Compound, Space group, System, Method, Remark, Result
F-terminated amorphous HfO2 (6.7 F nm⁻²), -, "C atom (bonded to 3 H and O) of intact adsorbed MeOH, θ = 0.84 nm⁻²", r²SCAN ΔSCF on r²SCAN+rVV10 geometries, "its lab check passed, but had no case like this; one small patch, and a learned potential made the glass; the surface is metastable, as it has a lower form; a bond of the surface opens", binding energy E_b of the carbon 1s level with respect to the vacuum level of the surface without adsorbates (calibrated to one measured line) 292.68 eV
cleavage of the Si–O bond by H3PO4 in water for the Si(OH)F2-OSiH3 cluster model of SiO2, -, "2 additional explicit H₂O, etchant at 1 mol L⁻¹, associative reaction path", LC-ωPBE-D3(BJ)/SMD//B3LYP-D4, this method missed its lab check; the change with temperature is unreliable, base-10 logarithm of the per-bond Eyring rate in s⁻¹ at 80 °C and an etchant concentration of 1 mol L⁻¹ 4.8; base-10 logarithm of the per-bond Eyring rate in s⁻¹ at 160 °C and an etchant concentration of 1 mol L⁻¹ 4.7
the product complex of the gas-phase ligand exchange NiH(tmeda)Cl + SiH4 → NiH2(tmeda) + SiH3Cl, -, triplet; tmeda: tetramethylethylenediamine, ωB97X-V, -, Si-Cl internuclear distance for the bond formed in going from reactants to products 2.17 angstrom; silicon-chlorine bond order from Mayer analysis for the bond that the reaction forms 0.96
bare Ir(111), -, "band of the skeletal bend at N bonded to two C and two Ir (mixed with the rock of CH3 bonded to N; the highest in wavenumber of 3 such; one mode per cell) at the reacting site before the step NMe2* + H* → HNMe2 (earlier: HNMe2 dissociates at a bond to H), 1.0 nm² cell", rev-vdW-DF2, not checked against measurements, IR intensity per cell with the field normal to the surface 0.0 km/mol
aqueous cleavage of the Si-N bond of SiF3-N(SiH3)2 (a cluster model of silicon nitride) by H2O2 with its O-O bond intact, -, "3 additional explicit H₂O, etchant at 1 mol L⁻¹, associative reaction path", ωB97M-V/SMD//B3LYP-D4, this method missed its lab check, "Int3 adduct free energy vs. free reactants (25 °C) 10.0 kJ/mol; Gibbs energy change from the isolated reactants to the fourth transition state (silicon–oxygen bond formation) at 25 °C 32.8 kJ/mol; ΔG for forming the fourth intermediate, an adduct, from the isolated reactants at 25 °C 25.0 kJ/mol; TS5 Gibbs energy minus the sum of the isolated reactant Gibbs energies (3 H transfers, T = 25 °C) 33.1 kJ/mol; ΔG for forming the fifth intermediate, an adduct, from the separate reactants at 25 °C 10.7 kJ/mol; Gibbs energy of the sixth transition state relative to the separated reactants (Si-N breaks and H transfer, 25 °C) 34.7 kJ/mol"
hcp Ru (10-11)[1-210] symmetric tilt grain boundary containing Y, -, 0.66 nm² per solute atom, RPBE, only its sign in r2SCAN was checked against measurements, "Rice-Wang change in work of separation per solute atom, solute left in its as-cleaved position (negative if embrittling) -2.13 eV"
zinc-blende GaAs, F-43m, interstitial Pt, r²SCAN with HSE06 band edges, "a lower state may be missing; unreliable, as a larger cell changes the relaxation energy greatly", reorganization energy for electron capture by the q = +1 defect 0.15 eV
"Hf0.5Zr0.5O2 (polar orthorhombic, No. 29) doped with La and Ta on 6.25% and 6.25% of the cation sites respectively", -, "(001) epitaxial film, +2% biaxial strain, alloy modeled by one Hf14Zr14La2Ta2O64 SQS", r²SCAN, not checked against measurements, "ε_r^S (static, mean) 30.9; static dielectric constant perpendicular to the film plane at constant strain 33.0; mean optical dielectric constant 4.86; clamped static relative permittivity along a (long axis) 22.4; b-axis static k value at fixed strain 37.4; static dielectric tensor component ε_33 at fixed strain, with 3 along the polar axis c 33.0"
SiO2 on Si0.5Ge0.5(001) pseudomorphic to Si, -, Si atom (bonded to 3 O at 1.63 to 1.66 Å and 1 Si at 2.56 Å; 1.4 Å from the defect's centre; 3.2 Å into the amorphous SiO2 from the interface) at an O vacancy (charge 0; 2.2 Å into the amorphous SiO2 from the interface) in a stack, HSE06 ΔSCF, atoms' shifts narrowly missed their lab check; one small model of the interface; the alloy is an ordered stand-in; the frozen core made Si's shifts 12% too large in test molecules; includes this model's interface dipole, Si 2p core-level shift relative to the mean binding energy inside defect-free Si0.5Ge0.5 3.73 eV
bimolecular gas-phase abstraction step CH3 + ScBr3 → CH3Br + ScBr2, -, -, ωB97M-V//ωB97X-D3(BJ), -, Eckart tunneling coefficient of the highest-lying transition state at 100 °C 1; Eckart tunneling coefficient of the highest-lying transition state at 200 °C 1; Eckart tunneling coefficient of the highest-lying transition state at 300 °C 1; Eckart tunneling coefficient of the highest-lying transition state at 400 °C 1
rhombohedral yttrium oxide fluoride, -, Au atom occupying an Y lattice site (Au_Y), HSE, a charge may not be stable, emission linewidth at 300 K for electron capture by the -1 charge state 0.83 eV
amorphous Ga-Zn oxide (Ga:Zn = 1:1), -, "Zn atom (bonded to 4 O; 3.06 Å from the defect) at interstitial H (charge +1; as a hydroxyl; nearest metals Ga at 2.4 Å, Zn at 2.4 Å, Ga at 3.0 Å, Zn at 3.1 Å and Zn at 3.5 Å)", r²SCAN, such values missed their lab check; a learned potential made the glass, electric quadrupole interaction constant C_Q(⁶⁷Zn) 37.5 MHz; electric field gradient asymmetry parameter 0.42
an extra Ir atom in amorphous SiO2 of low density, -, "charge +1, mean over cells' lowest sites", r²SCAN, the glass is a bond-switching model, Q_B(Ir) 0.45 e; net spin magnetization 1 Bohr magnetons
Ga atom inserted into amorphous La2Si2O7, -, "charge state +3, averaged over the lowest-energy site in each cell", r²SCAN, this method missed its lab check; a learned potential made the glass, distance from Ga to its nearest neighbor 1.80 angstrom
an extra C atom in amorphous Ta4N5, -, "in one cell, at the highest saddle of the easiest endless path, with nearby atoms N 1.50, Ta 2.02, Ta 2.06, Ta 2.37 Å away, without zero-point energy", r²SCAN, "not checked against measurements; a most stable site has a host atom moved to another place, and a lower one may have been missed; an unconverged hop may be higher; for H in metallic glasses such barriers are mostly above the measured ones; a learned potential made the glass", E_a for diffusion 4.15 eV
a-In-Zn-O (cation ratio In:Zn = 2:1), -, "O atom (bonded to 3 In and 1 Zn; 3.09 Å from the defect) at an O vacancy (charge +2; the missing O was bonded to 3 In; nearest metals In at 1.9 Å, In at 2.2 Å, In at 2.5 Å, In at 3.0 Å and In at 3.2 Å)", r²SCAN, "not checked against measurements; a learned potential made the glass; without the cell's charged background, about 0.2 eV higher per unit of positive charge; with the core hole its sign may differ", initial-state O 1s core-level shift (CLS) from the mean O binding energy in the defect-free film 0.46 eV; initial-state O 1s core-level binding energy shift relative to the same atom in the defect-free structure 0.18 eV
Ni adatom on Pd(100), -, -, GGA-PBEsol, the same calculation in r2SCAN+rVV10 missed its lab check on metal adatoms, adsorption energy referenced to the isolated gas-phase atom (negative if bound) -4.562 eV
third transition state in the aqueous cleavage of the Si-Si bond of Si(NH2)3-SiH3 (a cluster model of silicon-rich nitride) by HF2⁻, -, "3 further explicit waters, etchant at 1 mol/L, associative path; at this point: Si-Si breaks", B3LYP-D4/C-PCM, -, interatomic distance r(Si-Si) for the bond to the departing group 3.192 angstrom; modulus of the imaginary frequency ω_i 133 cm^-1
α-gallium(III) nitride, -, "complex formed by a Sc atom occupying a Ga lattice site and a B atom occupying a Ga lattice site (Sc_Ga–B_Ga), charge 0, Cs symmetry, local vibrational mode: the highest of 6", r²SCAN, -, fraction of the mode's kinetic energy localized on the defect's B atom 0.50; fraction of the mode's kinetic energy on one N atom 1.65 Å from the defect B atom 0.09; fraction of the mode's kinetic energy on one N atom 1.64 Å from the defect B atom 0.09; fraction of the mode's kinetic energy on one N atom 1.75 Å from the defect B atom 0.06; fraction of the mode's kinetic energy on one N atom 1.61 Å from the defect B atom 0.04; inclination to the c axis of the motion of the boron atom in the defect 11 °
CH3 adsorbed on the Al-terminated NiAl(100) surface, -, -, r²SCAN+rVV10//rev-vdW-DF2, the same calculation in rev-vdW-DF2 missed its lab check on binding energies, harmonic free energy of adsorption at 10 Pa and 200 °C -1.45 eV; harmonic free energy of adsorption at 10 Pa and 300 °C -1.22 eV; harmonic free energy of adsorption at 10 Pa and 400 °C -1.00 eV
"Li+Si co-substituted AlN in the zinc blende structure (cation site fractions: Li 2.08%, Si 4.17%)", -, "relaxed lattice parameters and positions (zero stress), one Al45Si2LiN48 SQS, no configurational averaging", HSE06 on r²SCAN+rVV10 geometries, this method missed its lab check, theoretical E_g (counting any defect levels) 3.4 eV
cyclo[CCHCH2CH2CHCHCH2CH](ads) + O(ads) → cyclo[CCH2CH2CHCCHCH2CH](ads) + OH(ads) on Pt(111), -, -, RPBE//rev-vdW-DF2, not checked against measurements, energy of reaction with all species adsorbed separately -0.20 eV
a shorted capacitor of tetragonal (P4mm) PbZr0.5Ti0.5O3 (001) between VN(001) electrodes, -, "17 cation planes thick, ending in PbO, ordered alloy, rock-salt VN strained to fit the film, abrupt single-domain model", r²SCAN+rVV10, not checked against measurements, "mid-film strain along the film normal, referenced to bulk with identical in-plane lattice constants 0.4 %; average out-of-plane polar cation–anion displacement in the bulk 0.42 angstrom"
quartz (silicon dioxide), P3221, "complex formed by a Zr atom occupying a Si lattice site and an As atom occupying a Si lattice site (Zr_Si–As_Si), charge 0, spin 1/2, about C1 symmetry, nucleus: Zr with 5 O at 1.92 to 2.84 Å, part of the defect, 3.25 Å from the atom with the most spin", HSE, this charge is never the stable one, ⁹¹Zr quadrupole coupling constant C_Q 43.6 MHz; asymmetry parameter η 0.35; site spin magnetisation (Voronoi-cell integration) 0.000 electrons